First-principles data

- hydroxylated (101) surface of α-cristobalite SiO₂, 4.9 OH nm⁻², all single silanols, reaction O-H* + Hf(MeCp)2Me(OMe) → O-Hf(MeCp)2(OMe)* + CH4 (first ligand exchange), 1.63 nm² supercell: transition-state theory on HSE06-D3(BJ)//r²SCAN+rVV10 (remark: r2SCAN+rVV10 missed its lab check on barriers; a higher saddle may lie on the way) lg(k/s⁻¹), adsorbed state → TS, at 100 °C -0.7, lg(k/s⁻¹), adsorbed state → TS, at 200 °C 2.1, lg(k/s⁻¹), adsorbed state → TS, at 300 °C 4.0, lg(k/s⁻¹), adsorbed state → TS, at 400 °C 5.2
- Si(100)-(2×1):Cl with one Cl on each dimer atom, etch step (*Ge)2(*GeCl)SiCl → the surface without it + SiCl2(g) (SiCl2 leaving, with its neighbour's Cl; Ge in place of three of the site's Si neighbours), 1.18 nm² supercell: transition-state theory on r²SCAN+rVV10 (remark: this method missed its lab check on barriers; for the first to leave a perfect terrace; the products lie above the transition state) log10 k for crossing the barrier at 25 °C (k in s⁻¹) -49.9, log10 k for crossing the barrier at 250 °C (k in s⁻¹) -22.2, log10 k for crossing the barrier at 600 °C (k in s⁻¹) -7.4